DFT results

According to r²SCAN on HSE06 geometries, calcium substituting for hafnium adjacent to tin substituting for hafnium in monoclinic HfO2 [#14] (charge -1, spin 1/2, about C1 symmetry, nucleus: Hf with 7 O at 2.03 to 2.28 Å, 3.84 Å from the atom with the most spin) (remark: this charge is never the stable one) has a ∫(ρ↑ − ρ↓) dV over the atom's Voronoi cell of 0.001 electrons. According to ωB97M-V//r²SCAN+rVV10, SiH2I2 adsorbed on fluorinated anatase TiO2(101), with 5.2 terminal F and 5.2 bridging F per nm² (coverage 0.86 per nm², reacted: split into SiH2FI (with F from the surface, unbound) and I (on Ti), 1 I-Si bond opened) (remark: not checked against measurements; other products may be lower) has a reactive adsorption energy E_ads vs. gas-phase adsorbate (more negative = stronger binding) of -0.60 eV.